Calculated properties

| formula | symmetry | system | theory | density of states within about 0.4 eV of the Fermi level [states/eV per atom] | spin polarisation near the Fermi level [%] | net spin moment of the cell [μB] | largest spin moment on one atom [μB] |
|---|---|---|---|---|---|---|---|
| Fe2CoPt2Ni3 | P4mm | neutral Ni antisite on the Pt site (Ni_Pt), 32-atom supercell | r2SCAN | 0.632 | -51.47 | 44.79 | 3.310 |